Calculated properties

With CCSD(T)//ωB97X-D3(BJ), we obtain for the gas-phase dissociative electron attachment e⁻ + Si(SiH3)Cl → SiCl⁻ + SiH3 (remark: not checked against measurements) a 0 K thermochemical threshold energy of 1.19 eV. Calculations on the gas-phase ion-pair formation e⁻ + FeCpH(CO)2 → FeCpH(CO)⁻ + CO⁺ + e⁻ with r2SCAN-D4//ωB97X-D3(BJ) (remark: not checked against measurements) yield a 0 K thermochemical threshold energy of 14.77 eV.